{"formula": "CH3CH(CH3)N* + O* → CH3C(CH3)N* + OH* step on the (111) surface of Cu", "xc": "harmonic transition-state theory on r2SCAN+rVV10//rev-vdW-DF2", "remark": "the same calculation in rev-vdW-DF2 missed its lab check on barriers", "common logarithm of the rate constant of the forward reaction in s⁻¹ per site, at 200 °C and unit coverages": 4.2, "common logarithm of the rate constant of the forward reaction in s⁻¹ per site, at 300 °C and unit coverages": 5.8, "common logarithm of the rate constant of the forward reaction in s⁻¹ per site, at 400 °C and unit coverages": 6.9, "300 °C reverse rate constant per site at unit coverages, log10(k/s⁻¹)": -2.0}